DFT results

Formula & System & Method & Remark & In 3d core-level shift (CLS) from the mean In binding energy in the pristine film [eV] \\
\hline
a-InGaZnO4 obtained at a quenching rate of 3 K ps⁻¹ & In atom (with a share of the trapped electrons; neighbours O at 2.19, 2.31, 2.32 and 2.33 Å; nearest metal In at 2.95 Å; 4.58 Å from the defect) at interstitial H (charge -1; as a hydroxyl; nearest metals In at 2.5 Å, Zn at 2.6 Å, In at 2.6 Å, Ga at 2.8 Å and Zn at 2.8 Å) & LAK ΔSCF on r2SCAN geometries & not checked against measurements; a learned potential made the glass; it may ionize in a larger cell; metals trap two of the electrons, and in HSE06 such forms are almost never as stable as charge +1; without the cell's charged background, about 0.2 eV higher per unit of positive charge & -0.27 \\